Calculated properties

Compound	Symmetry	Method	Remark	Result
Zn3Se2Te	Imm2	SevenNet-l3i5+D3(BJ) (machine-learned potential)	-	G_VRH 18.40 GPa; aggregate Young's modulus Y (VRH) 50.08 GPa; isotropic Poisson ratio (VRH) 0.361; longitudinal acoustic velocity (polycrystalline average) 3.940 km/s; aggregate shear-wave velocity VS 1.837 km/s; Debye characteristic temperature from elastic data 212.2 K
VPd2Ag	P4/mmm	PET-OMat-S (machine-learned potential)	-	G_VRH 50.67 GPa; aggregate Young's modulus Y (VRH) 134.9 GPa; elastic modulus C11 220.6 GPa; elastic modulus C12 62.00 GPa; elastic modulus C13 112.5 GPa; elastic modulus C33 181.7 GPa
Ta2Pd	Fmmm	PET-MAD-S 1.6 (machine-learned potential)	-	G_VRH 66.55 GPa; aggregate Young's modulus Y (VRH) 178.7 GPa; energy relative to the P4/nmm phase 16.58 meV/atom; isotropic Poisson ratio (VRH) 0.342; longitudinal acoustic velocity (polycrystalline average) 4.234 km/s; aggregate shear-wave velocity VS 2.074 km/s
Ba2AlBiO6	Fm-3m	GGA-PBEsol	-	G_VRH 91.07 GPa; aggregate Young's modulus Y (VRH) 224.9 GPa; elastic modulus C11 239.5 GPa; elastic modulus C12 92.40 GPa; elastic modulus C44 105.0 GPa; isotropic Poisson ratio (VRH) 0.235
Ga4AlP4Sb	Imm2	MACE-MPA-0 (machine-learned potential)	-	G_VRH 39.12 GPa; aggregate Young's modulus Y (VRH) 99.79 GPa; isotropic Poisson ratio (VRH) 0.276; theoretical Vickers hardness (Hv, empirical model) 5.907 GPa; longitudinal acoustic velocity (polycrystalline average) 5.561 km/s; aggregate shear-wave velocity VS 3.095 km/s
MgSc2Hf	P4/mmm	MACE-MPA-0 (machine-learned potential)	-	G_VRH 34.94 GPa; aggregate Young's modulus Y (VRH) 86.65 GPa; elastic modulus C11 130.3 GPa; elastic modulus C12 10.16 GPa; elastic modulus C13 44.82 GPa; elastic modulus C33 58.08 GPa
YScHf2Ag2	P-1	PET-MAD-S 1.6 (machine-learned potential)	-	G_VRH 28.59 GPa; aggregate Young's modulus Y (VRH) 76.22 GPa; ω_max(Γ) of the simulation cell 206.6 1/cm; ΔE_mix vs. Cmcm ScHfAg and Cmcm YHfAg 11.55 meV/atom; isotropic Poisson ratio (VRH) 0.333; longitudinal acoustic velocity (polycrystalline average) 3.585 km/s
Na2InBi	Cmcm	SevenNet-0 (machine-learned potential)	-	G_VRH 6.30 GPa; aggregate Young's modulus Y (VRH) 16.83 GPa; isotropic Poisson ratio (VRH) 0.335; longitudinal acoustic velocity (polycrystalline average) 2.241 km/s; aggregate shear-wave velocity VS 1.118 km/s; Debye characteristic temperature from elastic data 119.6 K
K2CaCdSb2	P-4m2	PET-MAD-S 1.6 (machine-learned potential)	-	G_VRH 13.67 GPa; aggregate Young's modulus Y (VRH) 34.00 GPa; elastic modulus C11 47.29 GPa; elastic modulus C12 6.80 GPa; elastic modulus C13 13.74 GPa; elastic modulus C33 35.68 GPa
Ba5SrB2P2O6	P-6m2	MACE-MPA-0 (machine-learned potential)	-	G_VRH 30.03 GPa; aggregate Young's modulus Y (VRH) 73.94 GPa; ω_max(Γ) of the simulation cell 1169 1/cm; ΔE_mix vs. P63/mmc Sr3BPO3 and P63/mmc Ba3BPO3 -4.842 meV/atom; isotropic Poisson ratio (VRH) 0.231; longitudinal acoustic velocity (polycrystalline average) 4.334 km/s
CsRbZnSe	F-43m	PET-OMat-S (machine-learned potential)	-	G_VRH 6.49 GPa; aggregate Young's modulus Y (VRH) 16.69 GPa; elastic modulus C11 22.35 GPa; elastic modulus C12 6.96 GPa; elastic modulus C13 9.66 GPa; elastic modulus C33 19.68 GPa
BaSr2Al3Sn3H3	R3	MACE-MPA-0 (machine-learned potential)	-	G_VRH 26.39 GPa; aggregate Young's modulus Y (VRH) 65.42 GPa; elastic modulus C11 94.79 GPa; elastic modulus C12 33.78 GPa; elastic modulus C13 24.26 GPa; elastic modulus C33 47.67 GPa
SrGaAlSe4	P4/nbm	Hartree-Fock	-	G_VRH 16.79 GPa; aggregate Young's modulus Y (VRH) 41.89 GPa; elastic modulus C11 37.85 GPa; elastic modulus C12 20.50 GPa; elastic modulus C13 11.87 GPa
ordered Mg0.5Cd0.25Zn0.25O	R-3m	DFT-LDA	-	G_VRH 95.32 GPa; aggregate Young's modulus Y (VRH) 242.8 GPa; elastic modulus C11 307.8 GPa; elastic modulus C12 110.7 GPa; elastic modulus C13 112.1 GPa
LaYCu2O2Te2	P4mm	MACE-MPA-0 (machine-learned potential)	-	G_VRH 26.60 GPa; aggregate Young's modulus Y (VRH) 71.20 GPa; elastic modulus C11 139.4 GPa; elastic modulus C12 45.60 GPa; elastic modulus C13 52.51 GPa; elastic modulus C33 91.40 GPa
In8As7Sb	P-4m2	PET-OMat-S+D3(BJ) (machine-learned potential)	-	G_VRH 24.29 GPa; aggregate Young's modulus Y (VRH) 62.96 GPa; elastic modulus C11 89.75 GPa; elastic modulus C12 23.80 GPa; elastic modulus C13 40.96 GPa; elastic modulus C33 71.64 GPa
Y2SiSe	P4/mmm	PET-OMat-S (machine-learned potential)	-	G_VRH 38.91 GPa; aggregate Young's modulus Y (VRH) 98.65 GPa; elastic modulus C11 110.3 GPa; elastic modulus C12 80.25 GPa; elastic modulus C13 18.02 GPa; elastic modulus C33 183.9 GPa
SrGdO4	Cm	MACE-MPA-0 (machine-learned potential)	-	G_VRH 28.44 GPa; aggregate Young's modulus Y (VRH) 75.43 GPa; isotropic Poisson ratio (VRH) 0.326; longitudinal acoustic velocity (polycrystalline average) 4.490 km/s; aggregate shear-wave velocity VS 2.280 km/s; Debye characteristic temperature from elastic data 304.3 K
ordered AlAs0.25Sb0.75	Pmm2	GGA-PBEsol	-	G_VRH 31.08 GPa; aggregate Young's modulus Y (VRH) 78.98 GPa; ω_max(Γ) of the simulation cell 346.6 1/cm; isotropic Poisson ratio (VRH) 0.271; theoretical Vickers hardness (Hv, empirical model) 4.692 GPa; longitudinal acoustic velocity (polycrystalline average) 4.886 km/s
ordered Cs0.25Rb0.5Li0.25F	Imm2	PET-MAD-S 1.6 (machine-learned potential)	-	G_VRH 10.28 GPa; aggregate Young's modulus Y (VRH) 27.68 GPa; isotropic Poisson ratio (VRH) 0.347; longitudinal acoustic velocity (polycrystalline average) 3.318 km/s; aggregate shear-wave velocity VS 1.606 km/s; Debye characteristic temperature from elastic data 197.5 K
ordered K0.5Na0.5ZnP	P-3m1	PET-OMAD-S+D3(BJ) (machine-learned potential)	-	G_VRH 30.22 GPa; aggregate Young's modulus Y (VRH) 73.05 GPa; elastic modulus C11 140.4 GPa; elastic modulus C12 38.77 GPa; elastic modulus C13 20.94 GPa; elastic modulus C33 32.47 GPa
Sr3CaAu	Pm-3m	MACE-MPA-0 (machine-learned potential)	-	G_VRH 9.47 GPa; aggregate Young's modulus Y (VRH) 24.29 GPa; elastic modulus C11 39.48 GPa; elastic modulus C12 8.23 GPa; elastic modulus C44 6.69 GPa; isotropic Poisson ratio (VRH) 0.283
MgAl2HfO6	R3	GGA-PBEsol	-	G_VRH 102.5 GPa; aggregate Young's modulus Y (VRH) 259.9 GPa; elastic modulus C11 370.5 GPa; elastic modulus C12 163.4 GPa; elastic modulus C13 95.17 GPa
Hg5Se4Te	R3m	SevenNet-0 (machine-learned potential)	-	G_VRH 8.41 GPa; aggregate Young's modulus Y (VRH) 23.58 GPa; elastic modulus C11 52.74 GPa; elastic modulus C12 33.74 GPa; elastic modulus C13 31.77 GPa; elastic modulus C33 57.62 GPa
NbPtGa	F-43m	DFT-LDA	-	G_VRH 74.66 GPa; aggregate Young's modulus Y (VRH) 198.5 GPa; elastic modulus C11 263.0 GPa; elastic modulus C12 159.3 GPa; elastic modulus C44 95.31 GPa
NiAu4Ag	P4/mmm	MACE-MPA-0 (machine-learned potential)	-	G_VRH 28.74 GPa; aggregate Young's modulus Y (VRH) 80.08 GPa; elastic modulus C11 166.2 GPa; elastic modulus C12 97.46 GPa; elastic modulus C13 114.5 GPa; elastic modulus C33 138.9 GPa
NaAg3Cl3Br	P4/mmm	PET-MAD-S 1.6 (machine-learned potential)	-	G_VRH 10.20 GPa; aggregate Young's modulus Y (VRH) 28.28 GPa; ω_max(Γ) of the simulation cell 204.8 1/cm; ΔE_mix vs. Pm-3m Na4Cl3Br and Pm-3m Ag4Cl3Br -4.589 meV/atom; isotropic Poisson ratio (VRH) 0.386; longitudinal acoustic velocity (polycrystalline average) 3.338 km/s
P2Se	P21/m	DFT-LDA	-	G_VRH 28.89 GPa; aggregate Young's modulus Y (VRH) 69.02 GPa; isotropic Poisson ratio (VRH) 0.195
InAl2As2Bi	P3m1	PBEsol+D3	-	G_VRH 26.73 GPa; aggregate Young's modulus Y (VRH) 69.46 GPa; elastic modulus C11 97.86 GPa; elastic modulus C12 41.10 GPa; elastic modulus C13 32.59 GPa; elastic modulus C33 110.6 GPa
YSc2In3Se6	C2/m	SevenNet-0 (machine-learned potential)	-	G_VRH 19.32 GPa; aggregate Young's modulus Y (VRH) 49.94 GPa; isotropic Poisson ratio (VRH) 0.292; longitudinal acoustic velocity (polycrystalline average) 3.596 km/s; aggregate shear-wave velocity VS 1.948 km/s; Debye characteristic temperature from elastic data 215.5 K
La4Lu2O9	P3m1	PET-OMAD-S (machine-learned potential)	doubtful: it relaxed to a cell whose proportions differ from the given one's by over 8%	G_VRH 114.2 GPa; aggregate Young's modulus Y (VRH) 271.4 GPa; elastic modulus C11 333.6 GPa; elastic modulus C12 66.52 GPa; elastic modulus C13 83.82 GPa; elastic modulus C33 200.8 GPa
Ta2NbN3	P63/mmc	PET-MAD-S 1.6 (machine-learned potential)	-	G_VRH 220.5 GPa; aggregate Young's modulus Y (VRH) 524.4 GPa; elastic modulus C11 505.0 GPa; elastic modulus C12 143.6 GPa; elastic modulus C13 161.7 GPa; elastic modulus C33 593.0 GPa